First-principles data

[r²SCAN] ordered In0.5Al0.5P0.625Sb0.375 in Pm, No. 6, neutral antisite Sb on the P sublattice (SbP) (site 5 of 5), 64-atom cell: calculated maximum gap around the Fermi energy = 0.550 eV, calculated energy separation between the highest filled and lowest empty states = 0.550 eV
[LDA] Ga3Al3P4As2 in P-4m2, No. 115: calculated maximum gap around the Fermi energy = 1.281 eV, calculated energy separation between the highest filled and lowest empty states = 1.281 eV
[r²SCAN] TiVO4 in P2_1/m, No. 11: calculated maximum gap around the Fermi energy = 2.156 eV, calculated energy separation between the highest filled and lowest empty states = 0.742 eV
[LAK] KLaGeS4 in P2_1, No. 4: calculated maximum gap around the Fermi energy = 3.117 eV, calculated energy separation between the highest filled and lowest empty states = 3.117 eV [measured: band gap = 3.4 eV (monoclinic)]
[PBE0] ordered Si0.5Ge0.375Sn0.125 in Amm2, No. 38, neutral antisite Si on the Sn sublattice (SiSn), 32-atom cell: calculated maximum gap around the Fermi energy = 1.209 eV, calculated energy separation between the highest filled and lowest empty states = 1.209 eV
[HSE] Mg2SeI2, two-dimensional structure: calculated maximum gap around the Fermi energy = 3.520 eV, calculated energy separation between the highest filled and lowest empty states = 3.520 eV
[HSE] In4Al2NP5 in Pm, Si substituting for Al (site 2 of 2), 1 in 4: calculated maximum gap around the Fermi energy = 0.305 eV, calculated energy separation between the highest filled and lowest empty states = 0.000 eV
[HSE] GeO, sheet: calculated maximum gap around the Fermi energy = 3.695 eV, calculated energy separation between the highest filled and lowest empty states = 3.695 eV
[HSE] YScN2 in Pmm2, No. 25, substitutional O on the N site (ON) (site 7 of 8), 1 in 16: calculated maximum gap around the Fermi energy = 0.923 eV, calculated energy separation between the highest filled and lowest empty states = 0.000 eV
[GGA-PBEsol] CdZn5S4Se2 in Pm, No. 6, neutral missing Zn atom (VZn) (site 3 of 5), 24-atom cell: calculated maximum gap around the Fermi energy = 1.619 eV, calculated energy separation between the highest filled and lowest empty states = 0.000 eV
[HSE] Li4Ca3Si2N6 in C2/m, No. 12: calculated maximum gap around the Fermi energy = 3.536 eV, calculated energy separation between the highest filled and lowest empty states = 3.536 eV
[r2SCAN+rVV10] ordered Cs1.75K0.25CdPb in Cm, No. 8, middle pair: calculated maximum gap around the Fermi energy = 0.338 eV, calculated energy separation between the highest filled and lowest empty states = 0.338 eV
[HSE12] Rb4KI5 in Immm, neutral K antisite on the Rb site (site 2 of 2), 30-atom simulation cell: calculated maximum gap around the Fermi energy = 5.108 eV, calculated energy separation between the highest filled and lowest empty states = 5.108 eV
[r2SCAN+rVV10] In4GaAl2P7 in Imm2, No. 44, neutral antisite Ga on the Al sublattice (GaAl) (site 1 of 2), 28-atom cell: calculated maximum gap around the Fermi energy = 1.500 eV, calculated energy separation between the highest filled and lowest empty states = 1.500 eV
[DD-RSH-CAM] CaMgRuH6 in F-43m, No. 216, substitutional Sr on the Mg site (SrMg), 1 in 8: calculated maximum gap around the Fermi energy = 5.091 eV, calculated energy separation between the highest filled and lowest empty states = 5.091 eV
[evGW@r2SCAN] ordered Cd0.25Hg0.75S in Pmn2_1, No. 31: calculated maximum gap around the Fermi energy = 0.394 eV, calculated energy separation between the highest filled and lowest empty states = 0.394 eV
[HSE] Ag2Cr2O7 in C2/m, Pb substituting for Ag, 1 in 6: calculated maximum gap around the Fermi energy = 0.980 eV, calculated energy separation between the highest filled and lowest empty states = 0.000 eV, net spin magnetisation per cell = 1 Bohr magnetons, largest single-site spin moment (m_max) = 0.475 Bohr magnetons
[HSE] chalcopyrite ZnSiSb2, substitutional Se on the Sb site (SeSb), 1 in 32: calculated maximum gap around the Fermi energy = 0.601 eV, calculated energy separation between the highest filled and lowest empty states = 0.000 eV
[PBE0] La4Zr3O12 in R-3, No. 148, neutral missing O atom (VO) (3-fold site), 38-atom cell: calculated maximum gap around the Fermi energy = 3.038 eV, calculated energy separation between the highest filled and lowest empty states = 2.099 eV
[HSEsol] MnSb4Se7 in C2/m, neutral O interstitial, 36-atom cell (remark: not the ground state; doubtful): calculated maximum gap around the Fermi energy = 0.802 eV, net spin magnetisation per cell = 13 Bohr magnetons
[HSE] ordered Ga0.2Al0.8N in Cm, No. 8, neutral missing Al atom (VAl) (site 3 of 4), 50-atom cell: calculated maximum gap around the Fermi energy = 2.154 eV, calculated energy separation between the highest filled and lowest empty states = 1.400 eV, net spin magnetisation per cell = 3 Bohr magnetons, largest single-site spin moment (m_max) = 0.502 Bohr magnetons
[ωB97X] PdS in P4_2/mmc, No. 131, substitutional Se on the S site (SeS), 12.5% Se: calculated maximum gap around the Fermi energy = 5.004 eV, calculated energy separation between the highest filled and lowest empty states = 5.004 eV [measured: PdS (P42/m): band gap = 1.6 eV (approximate, n-type)]
[HSE] YSc6GaN8 in Pmm2, No. 25, substitutional As on the N site (AsN) (site 4 of 8), 1 in 16: calculated maximum gap around the Fermi energy = 0.614 eV, calculated energy separation between the highest filled and lowest empty states = 0.614 eV
[GW (G₀W₀@r2SCAN)] Cs3TeO4F in P-43m: calculated maximum gap around the Fermi energy = 6.370 eV, calculated energy separation between the highest filled and lowest empty states = 6.370 eV